DFT results

LAK on r2SCAN geometries predicts that an O atom (bonded to 2 In and 1 Zn; 3.25 Å from the defect) at interstitial H (charge -1; as a hydroxyl; nearest metals Ga at 2.4 Å, Zn at 2.7 Å, In at 2.7 Å, In at 2.9 Å and Ga at 2.9 Å) in low-density amorphous structure of InGaZnO4 at 4.75 grams per cubic centimetre (remark: such values missed their lab check; a learned potential made the glass; it may ionize in a larger cell; metals trap two of the electrons, and in HSE06 such forms are almost never as stable as charge +1) has a ¹⁷O C_Q of 4.49 MHz.